DFT results

Within DFT (r2SCAN), a Ga atom (bonded to 4 O at 1.80 to 1.88 Å) (the lower in coupling of 2 such) in a-InGaO (In:Ga = 1:5) (defect-free, quenched sample 3) (remark: such values missed their lab check; a learned potential made the glass) is found to have a gallium-71 quadrupolar coupling C_Q of -13.3 MHz and an asymmetry η_Q of the quadrupole coupling tensor of 0.60.